compound, symmetry, system, functional, remark, mean phonon-defect scattering rate τ⁻¹ at 2 THz from the force-constant perturbation V_K alone [ns⁻¹], mean phonon-defect scattering rate τ⁻¹ at 3 THz from the force-constant perturbation V_K alone [ns⁻¹], mean phonon-defect scattering rate τ⁻¹ at 4 THz from the force-constant perturbation V_K alone [ns⁻¹], mean phonon-defect scattering rate τ⁻¹ at 6 THz from the force-constant perturbation V_K alone [ns⁻¹], mean phonon-defect scattering rate τ⁻¹ at 8 THz from the force-constant perturbation V_K alone [ns⁻¹], mean phonon-defect scattering rate τ⁻¹ at 12 THz from the force-constant perturbation V_K alone [ns⁻¹]
4H-carborundum, "P6₃mc, hexagonal", "In(C) center, 4H structure, h site of the C sublattice, defect charge -1, 1 × 10^20 defects per cm³, scattering by free carriers omitted", r2SCAN + T-matrix and Boltzmann transport, this method missed its lab check on dopants that give free carriers; the defect's scattering is probably a little low, 0.22, 1.1, 4.0, 46, 210, 130